Simulation summary

Crystal & Space group & Method & Result \\
\hline
Zr₂Zn & Cmcm, orthorhombic & DFT (r2SCAN) & worst-axis resistivity scaling figure of merit ρ_0 × λ 20.0 ×10⁻¹⁶ Ω m² \\
LiAgFeBr₅ & C2/c, monoclinic & r²SCAN+U+rVV10 & conduction-band effective mass 19° off the bc-plane normal 14 m₀; conduction-band effective mass at 19° from the c axis 25 m₀ \\
antiperovskite Mn3RhN & Pm-3m & DFT (r2SCAN) & V_zz at the N nucleus -0.07 ×10²¹ V/m²; EFG asymmetry parameter η at the N site 0.00; abs(C_Q) for N 0.035 MHz; highest N NQR frequency 0.026 MHz \\
SrCaPd₂P₂ & P3̄m1, trigonal & DFT (r2SCAN) & electron occupation of the 4d subshell per palladium atom 9.4; occupied Pd 4d band centre relative to E_F -3.17 eV; electron occupation of the 3p subshell per phosphorus atom 4.3; occupied P 3p band centre relative to E_F -2.75 eV \\
Bi₃GaS₆ & Cmc2₁, orthorhombic & hybrid DFT (HSE06) & calculated band gap E_g 2.14 eV \\
Ca₂IrIn₈ & P4/mmm, tetragonal & DFT (r2SCAN) & volume-normalised absorption cross-section of a small spherical particle in water over 400–700 nm 15 μm²/μm³; volume-normalised absorption cross-section of a small spherical particle in water over 700–1350 nm 3.0 μm²/μm³ \\
La₃MgC & C2/m, monoclinic & DFT (r2SCAN) & partial DOS of La 5d states at E_F per eV and La atom 1.02; partial DOS of La 4f states at E_F per eV and La atom 0.094; partial DOS of C 2p states at E_F per eV and C atom 0.24 \\
Rh₅AgZn₆ & Immm, orthorhombic & DFT (r2SCAN) & electron occupation of the 4d subshell per rhodium atom 8.8; occupied Rh 4d band centre relative to E_F -1.94 eV; electron occupation of the 4d subshell per silver atom 9.8; occupied Ag 4d band centre relative to E_F -5.23 eV; electron occupation of the 3d subshell per zinc atom 10; occupied Zn 3d band centre relative to E_F -6.89 eV \\